Computed values

Crystal	Case	Functional	Bond length from W to Cl [Å]	Bond length from W to oxo [Å]	Shortest bond length from W to hydroxide [Å]	Longest bond length from W to hydroxide [Å]	Shortest bond length from W to water [Å]	Longest bond length from W to water [Å]
neutral complex [WOCl(OH)2(H2O)2] in water	distorted octahedral, doublet	B3LYP-D4/C-PCM with no outer waters	2.437	1.719	1.945	1.954	2.190	2.371